Computed values

rSCAN predicts that the (100) ordered Hf0.5Ti0.5O2 surface (space group C2/m) (film 15.1 angstroms in thickness) has an IP of 6.28 eV.